Calculated properties

Q: What does r2SCAN+rVV10 give for rhombohedral InGeTe3 (space group R-3)?
A: The density ρ is 5.95 g/cm³, the energy above the lowest-energy combination of other phases is -26 meV/atom and the cohesion energy is 3.11 eV atom⁻¹.

Q: What does r2SCAN meta-GGA give for orthorhombic BaSrY4O8 (space group Pmc21)?
A: The density ρ is 5.56 g/cm³, the energy above the lowest-energy combination of other phases is 4 meV/atom and the cohesion energy is 6.68 eV atom⁻¹.

Q: What does r2SCAN meta-GGA give for tetragonal FeIn3 (space group P42/mnm)?
A: The density ρ is 7.62 g/cm³, the cohesion energy is 2.91 eV atom⁻¹ and the DOS at EF is 0.24 per eV per atom.

Task: estimate the r2SCAN meta-GGA result for tetragonal Hf5Ge3 (space group I4/mcm).
Answer: density ρ 12.23 g/cm³, energy above the lowest-energy combination of other phases 61 meV/atom, cohesion energy 6.11 eV atom⁻¹ and DOS at EF 0.48 per eV per atom

Q: What does r2SCAN meta-GGA give for triclinic RuMo2Se4 (space group P-1)?
A: The density ρ is 6.64 g/cm³, the energy above the lowest-energy combination of other phases is -33 meV/atom and the cohesion energy is 4.63 eV atom⁻¹.

Q: What does r2SCAN meta-GGA give for triclinic TaSb3O8 (space group P-1)?
A: The density ρ is 7.01 g/cm³, the energy above the lowest-energy combination of other phases is 1 meV/atom and the cohesion energy is 5.15 eV atom⁻¹.

Q: What does r2SCAN+D4 give for pilsenite (Bi4Te3)?
A: The density ρ is 8.27 g/cm³, the energy above the lowest-energy combination of other phases is -6 meV/atom and the DOS at EF is 0.02 per eV per atom.
When it is measured, the density is 8.45 g/cm³ (pilsenite).

Task: estimate the r2SCAN meta-GGA result for UMoC2 (space group Pnma).
Answer: density ρ 11.72 g/cm³, energy above the lowest-energy combination of other phases -113 meV/atom, cohesion energy 6.96 eV atom⁻¹ and DOS at EF 0.61 per eV per atom

Task: estimate the r2SCAN+D4 result for YSbS3 (space group P21/m).
Answer: density ρ 4.10 g/cm³ and energy above the lowest-energy combination of other phases 50 meV/atom

Q: What does r2SCAN meta-GGA give for C40 WSi2?
A: The density ρ is 9.97 g/cm³, the energy above the lowest-energy combination of other phases is 72 meV/atom and the cohesion energy is 6.00 eV atom⁻¹.
As measured, WSi2 (P6222) has a density of 10.12 g/cm³ (CrSi2 type (C40), X-ray density).

Task: estimate the r2SCAN+rVV10 result for tetragonal beta-Bi2O3.
Answer: density ρ 9.20 g/cm³, energy above the lowest-energy combination of other phases 15 meV/atom and cohesion energy 4.03 eV atom⁻¹
Measurements on Bi2O3 (P-421c) find a density of 9.14 g/cm³ (β, tetragonal). Measurements on Bi2O3 (P21/c) find a cohesive energy of 1735.6 kJ/mol (298 K, enthalpy of atomisation at 298.15 K).

Task: estimate the r2SCAN meta-GGA result for orthorhombic Pb2PtO4 (space group Pbam).
Answer: density ρ 9.67 g/cm³, energy above the lowest-energy combination of other phases 5 meV/atom and cohesion energy 4.26 eV atom⁻¹